DFT results

When Hf<sub>2</sub>TiSe<sub>6</sub> (R-3, #148) ((0001) in-plane biaxial strain of -3%) is calculated with HSE06+D3(BJ), the calculated band gap is 0.00 eV.